Simulation summary

At the r²SCAN level, Sc₄As₂SbSe (No. 10) shows an atomic volume of 21.8 Å3/atom.
At the r²SCAN level, Ge₁₀SiC (No. 8) shows a calculated band gap of 0.00 eV.
At the HSE level, LiLaO2 (P4/nmm) shows a calculated band gap of 2.64 eV.
At the vdW-DF2 level, Sn₂Sb₂Te₅ (No. 164) shows a calculated band gap of 0.35 eV.
According to r²SCAN+D3(BJ), Tl₂O₂ClBr (No. 25) (remark: doubtful) has a hole effective mass (harmonic mean over directions) of 1.670 m_0.
At the SCAN+rVV10 level, YMnNiP₂ (No. 119) shows a DOS within ~0.2 eV of EF of 0.581 states/eV per atom.
According to PET-OMAD-S (machine-learned potential), ZrTa₃Zn₂ (No. 42) has an atomic volume of 16.8 Å3/atom.
At the PET-OMat-S (machine-learned potential) level, In4N2AsSb (P-4m2) (+1% uniaxial strain along [100]) shows a total energy per atom referenced to zero strain of 0.471 meV/atom and an applied uniaxial stress (σ > 0 for tension) of 0.600 GPa.
According to SOGGA11, V2Ru (P-3m1) has a lowest optical phonon frequency at Γ (imaginary shown as negative) of 204.5 cm-1.
According to HSE, PtCo4Ni3 (Pmm2) (+2% biaxial strain in the (010) plane) (remark: doubtful: the cells may be in different spin or electronic states, so their differences needn't come from the stated change) has a DOS within ~0.2 eV of EF of 0.319 states/eV per atom, a spin polarization around the Fermi energy of -33.29 % and a maximum local spin moment of 2.198 μB.
According to N12, Au₇Ni₃ (No. 12) has a DOS within ~0.2 eV of EF of 0.692 states/eV per atom.
At the MACE-MPA-0 (machine-learned potential) level, LiTiIrSi (F-43m) shows a polycrystalline longitudinal elastic wave velocity vl of 6.175 km/s, a polycrystalline transverse sound velocity of 3.203 km/s and a Debye temperature (elastic) of 447.5 K.
At the MS0 level, SnCdSSe (No. 59) shows an atomic volume of 23.9 Å3/atom.
According to r²SCAN, CoNi₂Cu₃Al₆ (No. 6) has a DOS within ~0.4 eV of EF of 0.267 states/eV per atom, a spin polarization around the Fermi energy of -2.61 %, a Hill-averaged shear modulus GH of 79.33 GPa, a polycrystalline Young's modulus (Hill) of 203.6 GPa, a maximum local spin moment of 0.791 μB and a Poisson's ratio from the Hill-averaged bulk and shear moduli of 0.283.
According to HSE06+D3, LaScH2ClI3 (P3m1) has an atomic volume of 25.6 Å3/atom.
According to HSE, Ba2Sr2Se3Te (Pmmm) (+1% biaxial strain in the (001) plane) has a longest Ba bond length in the first coordination shell of 3.390 Å and an out-of-plane strain normal to (001) of -0.711 %.